First-principles data

formula  space group  system  method  result
1T-TaSe2  P-3m1  -  DFT (LDA)  mean density of states in a window of roughly ±0.2 eV centred on EF 0.515 states/eV per atom; average Fermi velocity 5.340 10⁵ m/s
rutile tin dioxide  -  +2% biaxial strain in the (001) plane, other dimensions held  rigid-ion Morse (force field)  E(ε) − E(0) 13.75 meV/atom; average in-plane stress (tensile positive) 8.749 GPa